We ran MS-PBEl on a Pt2FeW(110) slab [P4/mmm, No. 123] (7.7 Å film) and found that its work function is 4.87 eV. When a MnPdLaGe2(100) slab [I-4m2, No. 119] (6.4 Å film) is calculated with PBEsol, the work function is 3.84 eV. When the (100) surface of TiMoN [P4/nmm] (7.6 Å film) is calculated with PBEsol, the work function is 3.59 eV. When a Sn6Ni4Ca(001) slab [I-42m, No. 121] (4.7 Å film) is calculated with GAM, the work function is 4.06 eV. When a Mg2B(11-20) slab [P-3m1, No. 164] (9.4 Å film) is calculated with PBEsol, the work function is 3.82 eV. We ran rVV10 on a (0001) film of Ru2IrO6 (about 8 Å thick ({111} on the underlying cubic axes), with Se for the outermost O) and found that its work function is 5.24 eV. We ran r2SCAN+D4 on a ZnAg6Au5(001) slab [Immm, No. 71] (12.0 Å film) and found that its work function is 4.53 eV. We ran r2SCAN on an ordered Hf0.2Ti0.8C(110) slab [C2/m, No. 12] (8.8 Å film) and found that its work function is 3.92 eV. We ran PBEsol on a Heusler SnRu2Mn(110) slab (4.3 Å film) (remark: not the ground state) and found that its work function is 4.55 eV. We ran r2SCAN on a Cu3Au2(0001) slab [R-3m, No. 166] (14.3 Å film) and found that its work function is 4.59 eV. We ran PBEsol on a Sr2P(001) slab [Fd-3m, No. 227] (6.2 Å film) and found that its work function is 2.73 eV. We ran PBEsol on the (10-10) surface of HfNiAuAl [P-3m1] (7.3 Å film) and found that its work function is 4.20 eV. We ran r2SCAN+SOC on the (101) surface of BaCu2P2 [I4/mmm] (11.3 Å film) and found that its work function is 4.56 eV. We ran HSE12s on an AlAuLa(100) slab [Imm2, No. 44] (9.2 Å film) and found that its work function is 3.45 eV. When a ZnAuPdSc(110) slab [F-43m, No. 216] (9.0 Å film) is calculated with LDA, the work function is 4.08 eV. When an Au3Zr(100) slab [Pmmn, No. 59] (12.0 Å film) is calculated with rev-vdW-DF2, the work function is 4.87 eV. When the (10-10) surface of YZrN2 [R-3m] (9.5 Å film) is calculated with HSE06, the work function is 3.77 eV. We ran r2SCAN on a Ga2Mg5Ba(010) slab [Immm, No. 71] (12.2 Å film) and found that its work function is 3.22 eV. When a (100) film of CaMg2Cu4 (about 8 Å thick (on the ordered crystal's own axes)) is calculated with r2SCAN, the work function is 3.91 eV. When a Sn4Rh(001) slab [I4_1/acd, No. 142] (5.8 Å film) is calculated with vdW-DF3-opt2, the work function is 4.41 eV. When a Ga2Zn3Ag2(100) slab [C2/m, No. 12] (13.0 Å film) is calculated with r2SCAN, the work function is 4.34 eV. When the (110) surface of Ti4WRu3 [P4/mmm] (10.8 Å film) is calculated with SG4, the work function is 4.44 eV. When a lead substitutional on chromium (next to 2 Br and 4 Te) in a sheet of Cr2Te2BrI (1 in 12) is calculated with PBEsol (remark: doubtful), the work function is 5.47 eV. We ran LDA on a free-standing 2D crystal of MoTiSe4 [Cm, No. 8] (1 layer) and found that its work function is 5.69 eV.